{"compound": "HfZrSe4", "space_group": "R-3m", "system": "(11-20) surface, 5.0 Å film", "method": "PBEsol", "remark": "doubtful", "E_vac − EF [eV]": 4.8}
{"compound": "Al1 As1 Sc1 V1", "space_group": "Pmn21, orthorhombic", "system": "(1 0 0)-oriented surface, 3.7 Å film", "method": "BLYP", "E_vac − EF [eV]": 3.4}
{"compound": "Nb1 W1", "space_group": "Cmmm, orthorhombic", "system": "(1 0 0)-oriented surface, 11.2 Å film", "method": "PBE", "E_vac − EF [eV]": 3.8}
{"compound": "Co", "space_group": "Fm-3m", "system": "(001) surface, 12.1 Å film", "method": "PBEsol", "E_vac − EF [eV]": 4.8, "lab value": "Co (fcc, Fm-3m): work function = 5 eV"}
{"compound": "vanadium(IV) oxide(R)", "system": "(1 0 0)-oriented surface, 11.3 Å film", "method": "r2SCAN", "E_vac − EF [eV]": 6.0, "lab value": "VO2 (P21/c): work function = 4.81 eV"}
{"compound": "VS2 (vanadium(IV) sulfide)", "space_group": "P-3m1, trigonal", "system": "2D sheet, 2 layers", "method": "PBE+D3(BJ)", "E_vac − EF [eV]": 5.5}
{"compound": "ScPdSb", "system": "(110) film, about 9 Å thick (on the ordered crystal's own axes), with Ta for the outermost Sb", "method": "HSE06", "remark": "doubtful: this k-mesh is coarse for a metal", "E_vac − EF [eV]": 3.9}
{"compound": "Ge1 Mo1 Si1", "space_group": "I4mm, tetragonal", "system": "(1 1 0)-oriented surface, 9.3 Å film", "method": "PBE", "E_vac − EF [eV]": 4.2}
{"compound": "Se4 Sn1 Ti1", "space_group": "P2/m, monoclinic", "system": "2D sheet, 2 layers", "method": "PBE+D3(BJ)", "E_vac − EF [eV]": 5.7}
{"compound": "As4P3I3", "space_group": "Cm", "system": "sheet, 2 layers", "method": "RPBE+D3", "remark": "doubtful", "E_vac − EF [eV]": 5.2}
{"compound": "TiMoGe2", "space_group": "P-6m2", "system": "(010) surface, 9.1 Å film", "method": "r2SCAN", "E_vac − EF [eV]": 4.0}
{"compound": "TaAsCl", "space_group": "R3m", "system": "sheet, 3 layers", "method": "rev-vdW-DF2", "remark": "doubtful", "E_vac − EF [eV]": 5.1}
{"compound": "Re1 S4 W1", "space_group": "C2/m, monoclinic", "system": "2D sheet, 2 layers", "method": "rev-vdW-DF2", "E_vac − EF [eV]": 4.5}
{"compound": "corundum-type dititanium trioxide", "space_group": "R-3c, rhombohedral", "system": "(0001)-oriented surface, 9.3 Å film", "method": "PBEsol", "E_vac − EF [eV]": 3.2, "lab value": "Ti2O3 (R-3c): work function = 3.9 eV (single crystal, (10-12) face, UHV cleaved)"}
{"compound": "ε-dititanium nitride", "system": "(1 0 0)-oriented surface, 14.9 Å film", "method": "PBE", "E_vac − EF [eV]": 3.3}
{"compound": "Al3 Co1 Ni2", "space_group": "P-3m1, trigonal", "system": "(10-10)-oriented surface, 7.0 Å film", "method": "PBE", "E_vac − EF [eV]": 4.2}
{"compound": "LaB6 (lanthanum hexaboride)", "space_group": "Pm-3m, cubic", "system": "(1 1 1)-oriented surface, 9.5 Å film", "method": "PBE", "E_vac − EF [eV]": 4.1, "lab value": "work function = 2.9 eV (single crystal, (111) face, thermionic and retarding methods)"}
{"compound": "Cu5 Ni1", "space_group": "C2/m, monoclinic", "system": "(0 1 0)-oriented surface, 3.6 Å film", "method": "r2SCAN", "E_vac − EF [eV]": 4.8}
{"compound": "CrCo", "system": "(110) film, about 9 Å thick ({100} on the underlying cubic axes), with W for the outermost Cr", "method": "LDA", "E_vac − EF [eV]": 4.9}
{"compound": "hcp indium metal", "system": "(0001)-oriented surface, 15.8 Å film", "method": "r2SCAN", "E_vac − EF [eV]": 3.9, "lab value": "In (tetragonal, I4/mmm): work function = 4.12 eV"}
{"compound": "As2 Ba1 Cu2", "space_group": "I4/mmm, tetragonal", "system": "(1 0 1)-oriented surface, 11.8 Å film", "method": "PBE+D3(BJ)", "E_vac − EF [eV]": 4.4}
{"compound": "Ag1 Cu1", "space_group": "R-3m, rhombohedral", "system": "(11-20)-oriented surface, 8.3 Å film", "method": "WC", "remark": "doubtful: the k-mesh, or the interpolation on it, may be too coarse", "E_vac − EF [eV]": 4.1}
{"compound": "Mo1 S4 Ta1", "space_group": "Pmmn, orthorhombic", "system": "2D sheet, 2 layers", "method": "PBE", "E_vac − EF [eV]": 6.0}
{"compound": "Zr (zirconium)", "system": "(10-10) thin film, about 11 Å thick", "method": "PBE", "E_vac − EF [eV]": 3.8}